DFT results

HSEsol run on monoclinic hafnium oxide, In-for-Hf substitution adjacent to an O vacancy, in its lowest form at each charge (remark: the supercell may bias an open shell's anisotropy; not checked against measurements) finished: gradient of formation energy against tensile biaxial strain, (001) plane, charge +2, p-type limit (E_F at VBM) = -30 meV/%, strain derivative of the defect formation energy under uniaxial tension along [100], charge state +2, Fermi level at the VBM = 12 meV/%